DFT results

| compound | symmetry | system | method | remark | result |
|---|---|---|---|---|---|
| monoclinic HfO2 | - | carbon incorporated on the oxygen sublattice neighboring a vacant oxygen site, charge -1, spin 1/2, on the O site with 4 Hf at a mean 2.20 Å and the O site with 3 Hf at a mean 2.08 Å, about C1 symmetry, nucleus: O with 4 Hf at 2.10 to 2.26 Å, 2.1 Å from the atom with the most spin | r2SCAN on HSE06 geometries | in a test radical the isotropic part was over 25% off the all-electron value | a_iso(¹⁷O) -9.04 MHz; ¹⁷O axial hyperfine parameter b with A∥ = a + 2b -1.78 MHz |
| InP | - | phosphorus self-interstitial, most stable configuration of each charge state | DD-r2SCAN | - | algebraically smallest eigenvalue of Pij, the elastic dipole tensor, in the -1 charge state with EF at the valence-band edge (positive if the crystal expands) 7.1 eV; elastic dipole tensor, middle principal component, q = -1, EF at VBM, positive if the defect expands the lattice 10.4 eV; most positive principal value of the elastic dipole tensor for charge state -1, Fermi level pinned at the VBM (positive for an expansive defect) 13.8 eV |
| clean Ru(0001) | - | reaction [C5H6O2]H* + Hf(NEtMe)4 → [C5H6O2]Hf(NEtMe)3* + HNEtMe (Hf(NEtMe)4 = tetrakis(ethylmethylamido)hafnium) at a full inhibitor layer of acetylacetone (enol) (bound by Hacac → C5H7O2* + ½ H2; 2.5 per nm²), cell footprint 1.57 nm² | rev-vdW-DF2//r2SCAN+rVV10 | not checked against measurements; the top may be a constrained point on the way into the layer | TS energy relative to separated reactants -0.32 eV; barrier height measured from the adsorbed state 0.67 eV |
| clean Cu(111) | - | reaction RuO4 → RuO3* + O* at a full inhibitor layer of trichloro(propyl)silane (bound by Si(nPr)Cl3 → SiC3H7Cl2* + Cl*; 2.0 per nm²), cell footprint 1.48 nm² | r2SCAN+rVV10 | not checked against measurements; from a constrained structure, not a true saddle; the inhibitors move aside, over an unknown barrier; the top may be a constrained point on the way into the layer | TS energy relative to separated reactants -0.43 eV; shift of the transition-state energy by the inhibitor, inhibited less uninhibited surface, each at its best site 2.37 eV |
| gas-phase reaction NHI2 → NI2 + H | - | - | PBE0-D3(BJ) | not checked against measurements | bond dissociation enthalpy at 298 K 341.8 kJ/mol; reaction entropy at a temperature of 298 K and a pressure of 1 bar 111 J/(mol K) |
| aqueous [TeO2(OH)4]²⁻ | - | octahedral, singlet | ωB97M-V/SMD//B3LYP-D4 with no outer waters | - | ε_HOMO -9.792 eV; energy of the lowest unoccupied molecular orbital (which may be diffuse) 0.399 eV; ΔE_solv (continuum model) -958.2 kJ/mol; dipole moment relative to the centre of mass 7.46 D |
| amorphous SiBCN with 8 at.% H (Si28B24N54C8H10 model) | - | reaction B-C + NH3 → B-NH2 + H-C of one molecule with one B-C bond, single typical site: bond length 1.55 Å, B under attack with 2 N and 1 C neighbors, departing C with 2 B and 2 Si neighbors at 99°, 111° and 118° to the bond | r2SCAN+rVV10 | not checked against measurements; the glass is a bond-switching model; other bonds change too; this glass's gap and easiest reactions may be those of defects | insertion energy of the intact molecule from the gas phase to a site beside the bond in the empty glass -1.31 eV |
| EtCpH on Rh(111) | - | EtCpH: 1-ethylcyclopentadiene | r2SCAN+rVV10//rev-vdW-DF2 | the same calculation in rev-vdW-DF2 missed its lab check; the slab's lower magnetic state isn't used | ΔE_ads (negative for stable adsorption) -2.85 eV; E_form using CH4 gas and H2 gas as references 5.17 eV |
| first transition state for Si–O bond cleavage in Si(OSiH3)3-OSiH3 (SiO2 cluster model) by H3PO4 in water | - | 3 further explicit waters, etchant at 1 mol/L, associative path; at this point: Si-O forms | B3LYP-D4/C-PCM | - | Si–O(leaving group) distance 1.659 Å; imaginary frequency (absolute value) 91 1/cm; internuclear distance of the nascent Si–O bond 2.139 Å; ∠(forming bond, bond to LG) 83 degrees |
| MgO | - | titanium incorporated on the magnesium sublattice, q = +2, n_def = 1 × 10²⁰ cm⁻³, no scattering by free carriers | r2SCAN + T-matrix and Boltzmann transport | this method missed its lab check on dopants that give free carriers; the defect's scattering is probably a little low | phononic thermal conductivity kph at 200 K 68.4 W/(m K); phononic thermal conductivity kph at 400 K 33.3 W/(m K); phononic thermal conductivity kph at 600 K 21.7 W/(m K) |
| cubic RuAl | Pm-3m | stretched along [111] with all other stress components relaxed to a constant 2 GPa hydrostatic tension, stress and strain in excess of their hydrostatic values | r²SCAN | not checked against measurements; run without spin, though a magnetic state lies lower at the highest stress; in r2SCAN an instability sets in before the peak | tensile σ_ideal (first true-stress peak) 23.7 GPa; engineering tensile strain at peak stress 17.5 % |
| polar orthorhombic (Pca21) HfO2 with Lu on 3.12% of the cation sites and Ta on 3.12% of the cation sites | - | σ = 0, Hf30LuTaO64 SQS (one configuration), homogeneous P reversal through P4_2/nmc | GGA-PBEsol | the same calculation in r2SCAN+rVV10 missed its lab check; real films switch at far lower fields | intrinsic coercive field from the maximum slope of the switching path, forward 18.5 MV/cm; intrinsic coercive field from max. dE/dP along the path, backward switching 18.5 MV/cm |